Cs6PoCl4 (space group Cmcm); r2SCAN+rVV10; mean Bader basin volume (Cs): 41.7 Å³; mean Bader basin volume (Po): 72.3 Å³; mean Bader basin volume (Cl): 39.3 Å³
Tl4Ce3ScS8 (space group #166); r2SCAN+rVV10; net magnetic moment: 0.19 μB per atom
ScTa2C2 (space group #15); DFT-r2SCAN; elastic constant (C44): 123 GPa; elastic constant (C55): 139 GPa; elastic constant (C66): 72.1 GPa; elastic constant (C15): 15.3 GPa; elastic constant (C25): -22.1 GPa; elastic constant (C35): 25.1 GPa
K2Sb2(SO4)F6 (space group P21/c); DFT-r2SCAN; formation energy: -2.31 eV per atom